DFT results

## hydroxylated monoclinic HfO2(-111), with 2.3 terminal OH, 2.3 bridging OH and 2.3 H2O per nm², Cl atom (in Cl3Si; bonded to Si, and to Hf of the surface; one of 2 alike) of reacted SiCl4 (split into Cl3Si (on Hf and O) and Cl (with no bond to the surface)), coverage 0.76 per nm²
r2SCAN ΔSCF on r2SCAN+rVV10 geometries results
remark: its lab check passed, but had no case like this; other products may be lower
core-level Cl 2p3/2 binding energy (from the vacuum level of the adsorbate-free surface, calibrated to one measured line): 204.11 eV

## OH/H-terminated Ge(100)-(2×1) (one of each per dimer, all OH on the same side of the dimer row), Cl atom (in ClH2Si; bonded to Si; accepting an H bond from O) of the adsorbed product of the step O-H* + SiH2Cl2 → O-SiH2Cl* + HCl, adsorbed at an areal density of 0.78/nm²
HSE06 ΔSCF on r2SCAN+rVV10 geometries results
remark: its lab check passed, but had no case like this; the product may have lower forms
core-level Cl 2p3/2 binding energy (from the vacuum level of the adsorbate-free surface, calibrated to one measured line): 204.57 eV

## bare amorphous Al2O3 substrate, Cl atom (bonded to Zr; 3.9 Å above the adsorbate-free surface's top heavy atom) of intact adsorbed ZrCl4, adsorbed at an areal density of 0.90/nm²
r2SCAN ΔSCF on r2SCAN+rVV10 geometries results
remark: its lab check passed, but had no case like this; one small patch, and a learned potential made the glass; at best metastable, as a reacted form is lower
core-level Cl 2p3/2 binding energy (from the vacuum level of the adsorbate-free surface, calibrated to one measured line): 204.11 eV